First-principles data

r²SCAN+U predicts that monoclinic LaMn7O12 has an E_form of -2.27 eV per atom.